Calculated properties

Q: What does a mean-field microkinetic model on optB88-vdW//rev-vdW-DF2 (worse than guessing on published processes) give for thermal atomic layer deposition of Ni on Ni(111) using Ni(tmeda)Cl₂ followed by N₂O (doses: 10 Pa for 2 s then 100 Pa for 10 s, with 5 s purges, tmeda: tetramethylethylenediamine) (remark: this model missed its lab check; the model has no sink for the precursor's carbon, so any that stays limits growth; no growth of Ni, with solid NiCl2 favoured; that may be false, as this functional puts deposition too far uphill)?
A: The net Ni loading per cycle at T = 100 °C is 0.00 atoms/nm².